Calculated properties

crystal	space group	functional	net magnetic moment [μB per atom]
BaLaNiRuO6	R3	r²SCAN+U	0.00
MgAl$_{2}$S$_{4}$	R3m	r2SCAN meta-GGA	0.00